| crystal | space group | system | functional | result |
|---|---|---|---|---|
| half-Heusler ScAuSn(110) surface | - | 11.3 Å film | DFT-PBEsol | mean distance to the nearest neighbour 2.740 Å; distance between the film's outermost nuclei 9.553 Å; shortest distance between two atoms 2.649 Å |
| Ge3Si3N8 | P-6 | neutral N vacancy (next to 3 Ge), 28-atom cell, from the pure elements | SevenNet-l3i5 (machine-learned potential) | formation energy 1.67 eV |
| trigonal PdNiBiSb(112̄0) surface | P3m1, trigonal | 6.2 Å film | DFT-PBE | surface energy 0.78 J/m² |
| Na3As-type Li₃P(112̄0) surface | - | 6.3 Å film | DFT-PBE | electron affinity 3.09 eV |
| Mo₄SeS₃Te₄ | - | neutral Mo vacancy (V(Mo)) (next to 3 S and 3 Te) in a sheet, 36-atom cell | DFT-r2SCAN | largest spin moment on one atom 0.000 μB |
| NaCl-type SnAs | - | - | WC | volume 24.0 Å³ per atom |
| monoclinic Sn₄SSe₇ | Pm, monoclinic | - | PBE+D3(BJ) | mean spacing of the layers 5.993 Å |
| tetragonal Sc₂Ni₂Sn(100) surface | P4/mbm, tetragonal | 7.1 Å film | DFT-PBE | density of states within about 0.2 eV of the Fermi level 0.726 states/eV per atom |